First-principles data

[PBEsol, harmonic] LuIr2BeB (I4mm), element: Ir: Ir RMS thermal displacement per Cartesian direction at 298 K from PBEsol = 0.055 angstrom